With r2SCAN, we obtain for 4H-SiC:Al (P63mc, [Al] = 1.0×10²¹ cm⁻³, 2.08% of C sites) (periodically repeated neutral dopants, h site coordinated by 4 Si, r2SCAN lattice constants of the pristine host, site symmetry 3m, no SOC) (remark: not checked against measurements; another form is close in energy, and other methods may prefer it; the valence band edge is ill-defined) a calculated majority-spin in-gap impurity band centroid above the valence band edge of 0.82 eV, a calculated minimum energy E<sub>min</sub> of the impurity-derived majority-spin gap states (vs. VBM) of 0.73 eV, a calculated E<sub>top</sub> − E<sub>VBM</sub> of the majority-spin in-gap impurity band of 0.92 eV, a proportion of majority-spin in-gap impurity band states occupied by electrons of 100 %, a percentage aluminum character of the dopant-induced in-gap band in the majority spin channel of 19 % and a contribution of the atoms neighboring Al to the majority-spin in-gap impurity band of 29 %.
With HSE06 on r2SCAN geometries, we obtain for 4H-SiC (P63mc) with N on 2.08% of the Si sites (1.0×10²¹ cm⁻³) (periodic array of neutral dopants, site beside 4 C (hexagonal), at the undoped r2SCAN lattice, site symmetry 3m, no spin-orbit coupling) (remark: not checked against measurements; another form is close in energy, and other methods may prefer it) a calculated majority-spin in-gap impurity band centroid above the valence band edge of 0.96 eV, a calculated minimum energy E<sub>min</sub> of the impurity-derived majority-spin gap states (vs. VBM) of 0.93 eV, a calculated E<sub>top</sub> − E<sub>VBM</sub> of the majority-spin in-gap impurity band of 0.96 eV, a proportion of majority-spin in-gap impurity band states occupied by electrons of 100 %, a percentage nitrogen character of the dopant-induced in-gap band in the majority spin channel of 33 % and a contribution of the atoms neighboring N to the majority-spin in-gap impurity band of 33 %.
Calculations on rhombohedral InGaZnO<sub>4</sub> (R3m) with W substituting for 25% of the In (3.1×10²¹ dopants per cm³) (Ga and Zn on separate crystal planes, periodically arranged neutral dopants, cell fixed to the undoped r2SCAN one, spin-orbit interaction omitted) with HSE06 on r2SCAN geometries (remark: not checked against measurements; dopant states pin the Fermi level, so the carrier count is an estimate) yield a calculated majority-spin in-gap impurity band centroid above the valence band edge of 3.07 eV, a calculated minimum energy E<sub>min</sub> of the impurity-derived majority-spin gap states (vs. VBM) of 2.70 eV, a calculated E<sub>top</sub> − E<sub>VBM</sub> of the majority-spin in-gap impurity band of 3.27 eV, a proportion of majority-spin in-gap impurity band states occupied by electrons of 100 %, a percentage tungsten character of the dopant-induced in-gap band in the majority spin channel of 78 % and a contribution of the atoms neighboring W to the majority-spin in-gap impurity band of 9 %.
Calculations on GaN:Si (P6_3mc, N_Si = 9.2×10²⁰ cm⁻³, substitutional on 2.08% of the N sublattice) (periodically repeated neutral dopants, lattice constants fixed at the undoped r2SCAN values, no SOC) with LAK on r2SCAN geometries (remark: not checked against measurements; the valence band edge is ill-defined) yield a calculated majority-spin in-gap impurity band centroid above the valence band edge of 0.58 eV, a calculated minimum energy E<sub>min</sub> of the impurity-derived majority-spin gap states (vs. VBM) of 0.46 eV, a calculated E<sub>top</sub> − E<sub>VBM</sub> of the majority-spin in-gap impurity band of 0.64 eV, a proportion of majority-spin in-gap impurity band states occupied by electrons of 100 %, a percentage silicon character of the dopant-induced in-gap band in the majority spin channel of 22 % and a contribution of the atoms neighboring Si to the majority-spin in-gap impurity band of 25 %.
Calculations on 4H-SiC:B (P63mc, [B] = 1.3×10²¹ cm⁻³, 2.78% of C sites) (neutral dopants periodically arranged on quasi-cubic sites (4 Si neighbors, symmetry 3m), undoped lattice constants from r2SCAN, SOC omitted) with r2SCAN (remark: not checked against measurements; another form is close in energy, and other methods may prefer it; its carriers are neither clearly free nor bound; the valence band edge is ill-defined) yield a calculated majority-spin in-gap impurity band centroid above the valence band edge of 0.07 eV, a calculated minimum energy E<sub>min</sub> of the impurity-derived majority-spin gap states (vs. VBM) of -0.29 eV, a calculated E<sub>top</sub> − E<sub>VBM</sub> of the majority-spin in-gap impurity band of 0.29 eV, a proportion of majority-spin in-gap impurity band states occupied by electrons of 77 %, a percentage boron character of the dopant-induced in-gap band in the majority spin channel of 17 % and a contribution of the atoms neighboring B to the majority-spin in-gap impurity band of 16 %.
With TASK on r2SCAN geometries, we obtain for In-doped 3C-SiC (F-43m, 4.5×10²⁰ cm⁻³, 0.926% of C sites substituted) (periodically repeated neutral dopants, lattice constants fixed at the undoped r2SCAN values, no SOC) (remark: not checked against measurements) a calculated majority-spin in-gap impurity band centroid above the valence band edge of 1.33 eV, a calculated minimum energy E<sub>min</sub> of the impurity-derived majority-spin gap states (vs. VBM) of 1.27 eV, a calculated E<sub>top</sub> − E<sub>VBM</sub> of the majority-spin in-gap impurity band of 1.40 eV, a proportion of majority-spin in-gap impurity band states occupied by electrons of 100 %, a percentage indium character of the dopant-induced in-gap band in the majority spin channel of 31 % and a contribution of the atoms neighboring In to the majority-spin in-gap impurity band of 24 %.
Calculations on 3C-SiC (F-43m) with B on 1.56% of the C sites (7.6×10²⁰ cm⁻³) (periodic array of neutral dopants, at the undoped r2SCAN lattice, no spin-orbit coupling) with LAK on r2SCAN geometries (remark: not checked against measurements; its carriers are neither clearly free nor bound; the valence band edge is ill-defined) yield a calculated majority-spin in-gap impurity band centroid above the valence band edge of 0.10 eV, a calculated minimum energy E<sub>min</sub> of the impurity-derived majority-spin gap states (vs. VBM) of 0.04 eV, a calculated E<sub>top</sub> − E<sub>VBM</sub> of the majority-spin in-gap impurity band of 0.19 eV, a proportion of majority-spin in-gap impurity band states occupied by electrons of 97 %, a percentage boron character of the dopant-induced in-gap band in the majority spin channel of 14 % and a contribution of the atoms neighboring B to the majority-spin in-gap impurity band of 13 %.
Calculations on SnO<sub>2</sub>:Bi (P42/mnm, 6.25% of the Sn sublattice, [Bi] = 1.7×10²¹ cm⁻³) (periodically repeated neutral dopants, lattice constants fixed at the undoped r2SCAN values, no SOC) with HSE06 on r2SCAN geometries (remark: not checked against measurements) yield a calculated majority-spin in-gap impurity band centroid above the valence band edge of 1.86 eV, a calculated minimum energy E<sub>min</sub> of the impurity-derived majority-spin gap states (vs. VBM) of 1.36 eV, a calculated E<sub>top</sub> − E<sub>VBM</sub> of the majority-spin in-gap impurity band of 1.96 eV, a proportion of majority-spin in-gap impurity band states occupied by electrons of 100 %, a percentage bismuth character of the dopant-induced in-gap band in the majority spin channel of 33 % and a contribution of the atoms neighboring Bi to the majority-spin in-gap impurity band of 48 %.
Calculations on GaAs:C (F-43m, [C] = 1.4×10²¹ cm⁻³, 6.25% of the Ga sublattice) (periodically repeated neutral dopants, lattice constants fixed at the undoped r2SCAN values, no SOC) with TASK on r2SCAN geometries (remark: not checked against measurements; its carriers are neither clearly free nor bound) yield a calculated majority-spin in-gap impurity band centroid above the valence band edge of 1.28 eV, a calculated minimum energy E<sub>min</sub> of the impurity-derived majority-spin gap states (vs. VBM) of 0.56 eV, a calculated E<sub>top</sub> − E<sub>VBM</sub> of the majority-spin in-gap impurity band of 1.46 eV, a proportion of majority-spin in-gap impurity band states occupied by electrons of 64 %, a percentage carbon character of the dopant-induced in-gap band in the majority spin channel of 19 % and a contribution of the atoms neighboring C to the majority-spin in-gap impurity band of 35 %.
Calculations on F-43m InP containing 3.1×10²⁰ cm⁻³ of Ge_P defects (1.56% of P sites) (periodic dopant array, charge state q = 0, cell fixed to the undoped r2SCAN+rVV10 lattice, no SOC) with LAK on r2SCAN geometries (remark: not checked against measurements; its carriers are neither clearly free nor bound; the valence band edge is ill-defined) yield a calculated majority-spin in-gap impurity band centroid above the valence band edge of 0.07 eV, a calculated minimum energy E<sub>min</sub> of the impurity-derived majority-spin gap states (vs. VBM) of 0.03 eV, a calculated E<sub>top</sub> − E<sub>VBM</sub> of the majority-spin in-gap impurity band of 0.15 eV, a proportion of majority-spin in-gap impurity band states occupied by electrons of 75 %, a percentage germanium character of the dopant-induced in-gap band in the majority spin channel of 14 % and a contribution of the atoms neighboring Ge to the majority-spin in-gap impurity band of 14 %.
With HSE06 on r2SCAN geometries, we obtain for SnO<sub>2</sub>:Nb (P42/mnm, 6.25% of the Sn sublattice, [Nb] = 1.7×10²¹ cm⁻³) (periodically repeated neutral dopants, lattice constants fixed at the undoped r2SCAN values, no SOC) (remark: not checked against measurements) a calculated majority-spin in-gap impurity band centroid above the valence band edge of 2.95 eV, a calculated minimum energy E<sub>min</sub> of the impurity-derived majority-spin gap states (vs. VBM) of 2.82 eV, a calculated E<sub>top</sub> − E<sub>VBM</sub> of the majority-spin in-gap impurity band of 3.01 eV, a proportion of majority-spin in-gap impurity band states occupied by electrons of 100 %, a percentage niobium character of the dopant-induced in-gap band in the majority spin channel of 76 % and a contribution of the atoms neighboring Nb to the majority-spin in-gap impurity band of 5 %.
Calculations on SnO<sub>2</sub>:W (P42/mnm, 6.25% of the Sn sublattice, [W] = 1.7×10²¹ cm⁻³) (periodically repeated neutral dopants, lattice constants fixed at the undoped r2SCAN values, no SOC) with r2SCAN (remark: not checked against measurements; dopant states pin the Fermi level, so the carrier count is an estimate) yield a calculated majority-spin in-gap impurity band centroid above the valence band edge of 1.81 eV, a calculated minimum energy E<sub>min</sub> of the impurity-derived majority-spin gap states (vs. VBM) of 1.67 eV, a calculated E<sub>top</sub> − E<sub>VBM</sub> of the majority-spin in-gap impurity band of 1.88 eV, a proportion of majority-spin in-gap impurity band states occupied by electrons of 100 %, a percentage tungsten character of the dopant-induced in-gap band in the majority spin channel of 72 % and a contribution of the atoms neighboring W to the majority-spin in-gap impurity band of 7 %.
Calculations on β-Ga2O3 (C2/m) with Ti on 4.17% of the Ga sites (1.6×10²¹ cm⁻³) (periodic array of neutral dopants, site beside 6 O, at the undoped r2SCAN lattice, site symmetry m, no spin-orbit coupling) with HSE06 on r2SCAN geometries (remark: not checked against measurements) yield a calculated majority-spin in-gap impurity band centroid above the valence band edge of 3.05 eV, a calculated minimum energy E<sub>min</sub> of the impurity-derived majority-spin gap states (vs. VBM) of 3.03 eV, a calculated E<sub>top</sub> − E<sub>VBM</sub> of the majority-spin in-gap impurity band of 3.08 eV, a proportion of majority-spin in-gap impurity band states occupied by electrons of 100 %, a percentage titanium character of the dopant-induced in-gap band in the majority spin channel of 88 % and a contribution of the atoms neighboring Ti to the majority-spin in-gap impurity band of 6 %.
With r2SCAN, we obtain for SnO<sub>2</sub>:Mo (P42/mnm, 6.25% of the Sn sublattice, [Mo] = 1.7×10²¹ cm⁻³) (periodically repeated neutral dopants, lattice constants fixed at the undoped r2SCAN values, no SOC) (remark: not checked against measurements; dopant states pin the Fermi level, so the carrier count is an estimate) a calculated majority-spin in-gap impurity band centroid above the valence band edge of 1.30 eV, a calculated minimum energy E<sub>min</sub> of the impurity-derived majority-spin gap states (vs. VBM) of 1.21 eV, a calculated E<sub>top</sub> − E<sub>VBM</sub> of the majority-spin in-gap impurity band of 1.36 eV, a proportion of majority-spin in-gap impurity band states occupied by electrons of 100 %, a percentage molybdenum character of the dopant-induced in-gap band in the majority spin channel of 76 % and a contribution of the atoms neighboring Mo to the majority-spin in-gap impurity band of 8 %.
With r2SCAN, we obtain for SnO<sub>2</sub>:W (P42/mnm, 4.17% of the Sn sublattice, [W] = 1.1×10²¹ cm⁻³) (periodically repeated neutral dopants, lattice constants fixed at the undoped r2SCAN values, no SOC) (remark: not checked against measurements; dopant states pin the Fermi level, so the carrier count is an estimate) a calculated majority-spin in-gap impurity band centroid above the valence band edge of 1.69 eV, a calculated minimum energy E<sub>min</sub> of the impurity-derived majority-spin gap states (vs. VBM) of 1.66 eV, a calculated E<sub>top</sub> − E<sub>VBM</sub> of the majority-spin in-gap impurity band of 1.70 eV, a proportion of majority-spin in-gap impurity band states occupied by electrons of 100 %, a percentage tungsten character of the dopant-induced in-gap band in the majority spin channel of 71 % and a contribution of the atoms neighboring W to the majority-spin in-gap impurity band of 8 %.
Calculations on 4H-SiC:Ga (P63mc, 1.56% of C sites, [Ga] = 7.6×10²⁰ cm⁻³) (periodically repeated neutral dopants, h site coordinated by 4 Si, r2SCAN lattice constants of the pristine host, site symmetry 3m, no SOC) with LAK on r2SCAN geometries (remark: not checked against measurements; another form is close in energy, and other methods may prefer it) yield a calculated majority-spin in-gap impurity band centroid above the valence band edge of 0.85 eV, a calculated minimum energy E<sub>min</sub> of the impurity-derived majority-spin gap states (vs. VBM) of 0.60 eV, a calculated E<sub>top</sub> − E<sub>VBM</sub> of the majority-spin in-gap impurity band of 1.09 eV, a proportion of majority-spin in-gap impurity band states occupied by electrons of 100 %, a percentage gallium character of the dopant-induced in-gap band in the majority spin channel of 30 % and a contribution of the atoms neighboring Ga to the majority-spin in-gap impurity band of 24 %.